Calculated properties

[r2SCAN] Co2NiPdAl4 intermetallic (No. 166): enthalpy of formation = -0.64 eV atom⁻¹
[r2SCAN+U] ZnCoGeO4 (No. 91): V_zz(Zn) = 2.39 ×10²¹ V/m², (V_xx − V_yy)/V_zz at the Zn site = 0.91, abs(C_Q) for Zn = 7.05 MHz, highest Zn NQR frequency = 1.89 MHz, V_zz(Co) = -11.5 ×10²¹ V/m², (V_xx − V_yy)/V_zz at the Co site = 0.15
[r2SCAN] Ti4MnRh intermetallic (No. 123): site-averaged Mn spin moment (incl. induced contributions) = 1.16 Bohr magnetons
[r2SCAN] TaNi2Rh intermetallic (No. 123): B_0 = 255 GPa
[r2SCAN] LaFeGa (C2/m): V_zz(Ga) = 8.34 ×10²¹ V/m², (V_xx − V_yy)/V_zz at the Ga site = 0.59, abs(C_Q) for Ga = 34.5 MHz, highest Ga NQR frequency = 18.2 MHz
[r2SCAN+rVV10] cesium silver selenide (Cs3AgSe2) (No. 167): in-plane (ab) electron effective mass = 0.49 mₑ, electron effective mass along [001] = 0.28 mₑ
[r2SCAN] zirconium cobalt silicide (Zr2CoSi2) (No. 12): elastic stiffness constant C46 = -0.2 GPa
[r2SCAN] titanium rhodium germanide (TiRh6Ge) (No. 123): germanium 4p occupation number per atom = 2.6, mean energy of the filled germanium 4p states measured from the Fermi level = -4.68 eV
[r2SCAN] LaScNiP2 (P63mc): mean energy of the filled nickel 3d states measured from the Fermi level = -2.27 eV, phosphorus 3p occupation number per atom = 3.9, mean energy of the filled phosphorus 3p states measured from the Fermi level = -3.36 eV
[r2SCAN] La4N3S (No. 166): La–N nearest-neighbor distance = 2.54 Å, La–S nearest-neighbor distance = 2.98 Å
[r2SCAN shifted to the HSE06 gap] La2ZrN2S2 (No. 139): refractive index perpendicular to the c axis at 589 nm = 2.88, refractive index for 589 nm light polarised parallel to the c-axis = 3.02
[r2SCAN] strontium lanthanum platinum boride (SrLaPt8B2) (No. 191): V_zz(Sr) = 7.56 ×10²¹ V/m², (V_xx − V_yy)/V_zz at the Sr site = 0.00, abs(C_Q) for Sr = 55.7 MHz, highest Sr NQR frequency = 9.29 MHz, V_zz(La) = 17.2 ×10²¹ V/m², (V_xx − V_yy)/V_zz at the La site = 0.00
[r2SCAN+rVV10] C10H11NO2 (No. 4): enthalpy of formation = -0.18 eV atom⁻¹
[r2SCAN+rVV10] gold bismuth antimonide (AuBi2Sb2) (No. 12): modulus of elasticity in shear = 22.1 GPa, modulus of elasticity = 58.9 GPa, Poisson's coefficient ν = 0.33, crystallographic density D_x = 10.2 g/cm3, bulk modulus = 57.9 GPa, universal anisotropic index = 4.6
[HSE06] La2FeSn2 intermetallic (No. 12): calculated electronic band gap = 0.00 eV
[r2SCAN] Hf4RuCu intermetallic (No. 123): calculated E_gap with SO coupling = 0.00 eV
[r2SCAN] A15 V3Pd: vanadium 3d occupation number per atom = 3.9, mean energy of the filled vanadium 3d states measured from the Fermi level = -1.62 eV, palladium 4d occupation number per atom = 9.1, mean energy of the filled palladium 4d states measured from the Fermi level = -4.45 eV
[r2SCAN] apatite-type barium arsenate chloride: As–O nearest-neighbor distance = 1.69 Å, Ba–O nearest-neighbor distance = 2.61 Å, Ba–Cl nearest-neighbor distance = 3.29 Å
[r2SCAN+rVV10] cesium zinc chromium telluride (Cs2Zn2CrTe4) (No. 12): enthalpy of formation = -0.80 eV atom⁻¹
[r2SCAN] Ag2CuAuF6 (P-1): Cu–F nearest-neighbor distance = 1.87 Å, Au–F nearest-neighbor distance = 2.10 Å, Ag–F nearest-neighbor distance = 2.27 Å
[r2SCAN] Ca2Pt2ZnSn3 intermetallic (No. 8): platinum 5d occupation number per atom = 9.2, mean energy of the filled platinum 5d states measured from the Fermi level = -3.64 eV, zinc 3d occupation number per atom = 10, mean energy of the filled zinc 3d states measured from the Fermi level = -7.32 eV, tin 5s occupation number per atom = 1.6, mean energy of the filled tin 5s states measured from the Fermi level = -7.72 eV
[r2SCAN] CaTi4S8 (C2/m): free-carrier plasma frequency = 2.55 eV, root mean square (RMS) electron velocity on the Fermi surface = 3.40 ×10⁵ m/s, ρ·λ = 26.6 ×10⁻¹⁶ Ω m², smallest intraband plasma frequency = 0.28 eV, highest plasma frequency ω_p in any direction = 3.16 eV, ρλ product along the best axis = 17.4 ×10⁻¹⁶ Ω m²
[r2SCAN] Pt12Ga3Si (P4/mmm): R(450 nm) = 66 %, R(550 nm) = 63 %, R(633 nm) = 62 %, R(650 nm) = 61 %
[r2SCAN] ordered Cs0.5Rb0.5HgF4 (No. 82): m_h* (ab plane) = 7.5 mₑ